{"formula": "α-cristobalite SiO2(101) with OSiMe3 and OH coverages of 2.4 and 2.4 nm⁻²", "case": "C atom (in a molecule with no bond to the surface; bonded to 3 H and C; one of 2 alike) of intact adsorbed ZnEt2, surface concentration Γ = 0.61 nm⁻²", "xc": "HSE06 ΔSCF on r2SCAN+rVV10 geometries", "remark": "its lab check passed, but had no case like this; one of several forms of this termination", "C 1s BE (vs. E_vac of the adsorbate-free surface, one-point calibration to experiment) [eV]": 288.99}
{"formula": "clean monoclinic HfO2(-111) slab", "case": "C atom (in C3H5O2; bonded to 2 H and 2 C) of reacted EtCOOH (split into C3H5O2 (on Hf) and H (on O)), surface concentration Γ = 0.76 nm⁻²", "xc": "HSE06 ΔSCF on r2SCAN+rVV10 geometries", "remark": "its lab check passed, but had no case like this; other products may be lower", "C 1s BE (vs. E_vac of the adsorbate-free surface, one-point calibration to experiment) [eV]": 290.54}
{"formula": "hydroxylated α-Al2O3(0001), with 15.3 bridging OH per nm²", "case": "C atom (in a molecule with no bond to the surface; bonded to H and 2 C; one of 5 alike) of intact adsorbed benzaldehyde, coverage 0.73 per nm²", "xc": "PBEsol ΔSCF on r2SCAN+rVV10 geometries", "remark": "its lab check passed, but had no case like this; less sure, as electrons probably drifted into a level that the hole pulls down", "C 1s BE (vs. E_vac of the adsorbate-free surface, one-point calibration to experiment) [eV]": 289.61}